Within r2SCAN, Zn$_{2}$SnO$_{4}$ (P$_{4122}$) doped with 1.5×10^21 cm^-3 Ti on Sn sites (12.5% substitution) (periodic array of neutral dopants, at the undoped r2SCAN lattice, no spin-orbit coupling) (remark: not checked against measurements) is found to have a doping-induced valence band edge shift (aligned at the host cores) of -0.004 eV, a fraction of spectral weight preserved at the valence band edge of 98 %, a Ti share of the VB edge of 0.2 %, a conduction-band shift ΔE$_{c}$ relative to the undoped crystal, aligned at the host cores of 0.165 eV, an unfolded spectral weight of the conduction band minimum of 95 % and a titanium character of the conduction band edge of 0.7 %.
Within PBEsol, polar orthorhombic (Pca21) HfO$_{2}$ with Mg on 6.25% of the cation sites and compensating vacancies on 3.12% of the O sites ((001) film at -2% biaxial strain, one quasi-random Hf30Mg2O62 cell) (remark: not checked against measurements) is found to have an ε$_{r}$^S (static, mean) of 21.7, a κ along the surface normal of the film (static, fixed strain) of 24.5, a direction-averaged optical permittivity of 5.00, a low-frequency dielectric constant along [100], the long axis, at constant strain of 18.9, a static dielectric constant along b at fixed strain of 21.9 and a static dielectric constant parallel to the polarization axis c at constant strain of 24.5.
Within PBE0-D3(BJ)//ωB97X-D3(BJ), the gas-phase abstraction Hf(CH3O)4 + OH → Hf(CH3O)3(HCHO) + H2O (remark: the same calculation in ωB97M-V missed its lab check on transition metals' reaction enthalpies) is found to have a ΔH$_{rxn}$ at 298 K of -100.1 kJ/mol.
loss of one H atom from adsorbed CH$_{2}$N to the surface, forming HCN* and H*, on Al-terminated NiAl(100) was studied in optB88-vdW//rev-vdW-DF2 (remark: the same calculation in rev-vdW-DF2 missed its lab check; the barrier may be too low, as DFT didn't follow the whole path), where its activation barrier relative to the adsorbed reactant equals 0.67 eV.